First-principles data

## Ba₂InO₃Br (space group P4/nmm), biaxial ε∥ = +1%, (001) plane
GGA-PBEsol results
total energy per atom referenced to zero strain: 1.729 meV atom⁻¹
⟨σ∥⟩ (tension positive): 1.404 GPa

## In₄AsSb₃ (space group Pmm2), biaxial ε∥ = +1%, (001) plane
HSE results
total energy per atom referenced to zero strain: 1.750 meV atom⁻¹
⟨σ∥⟩ (tension positive): 0.827 GPa

## AgGa₃As₂Se₂ (space group P4̄m2), biaxial ε∥ = +1.2%, (110) plane
GGA-PBEsol results
total energy per atom referenced to zero strain: 1.606 meV atom⁻¹
⟨σ∥⟩ (tension positive): 0.931 GPa

## cobalt boride CoB (space group Pnma), under +1.5% shear between [001] and [010]
MACE-MPA-0 (machine-learned potential) results
total energy per atom referenced to zero strain: 1.005 meV atom⁻¹
stress in shear: 2.763 GPa